First-principles data

Calculations on tetragonal La2Ag3InAl4 [#115] with r2SCAN yield an imaginary part of the interband dielectric function at 3 eV of 11 and an imaginary part of the interband dielectric function at 5 eV of 7.0.
With r2SCAN, we obtain for Zr6CuSb2 [P-62m] an imaginary part of the interband dielectric function at 3 eV of 12 and an imaginary part of the interband dielectric function at 5 eV of 8.9.
Calculations on cubic Ba3Ru4Ga4 [#217] with r2SCAN yield an imaginary part of the interband dielectric function at 0.5 eV of 71, an imaginary part of the interband dielectric function at 0.75 eV of 65, an imaginary part of the interband dielectric function at 1 eV of 55, an imaginary part of the interband dielectric function at 1.25 eV of 36, an imaginary part of the interband dielectric function at 1.5 eV of 24 and an imaginary part of the interband dielectric function at 2 eV of 12.
Calculations on Hf6CoAs2 [P-62m] with r2SCAN yield an imaginary part of the interband dielectric function at 0.5 eV of 49, an imaginary part of the interband dielectric function at 0.75 eV of 36, an imaginary part of the interband dielectric function at 1 eV of 23, an imaginary part of the interband dielectric function at 1.25 eV of 25, an imaginary part of the interband dielectric function at 1.5 eV of 29 and an imaginary part of the interband dielectric function at 2 eV of 22.